## Ba3SiO5 in P-43m
DD-r2SCANH results
calculated widest gap near the Fermi level: 5.741 eV
calculated gap between filled and empty levels: 5.741 eV